Simulation summary

1. Sn2Co3Ge [P6/mmm]: r2SCAN density 8.29 g/cm³, energy above competing phases 121 meV/atom, cohesive energy 4.01 eV/atom, states at Fermi level 0.46 per eV per atom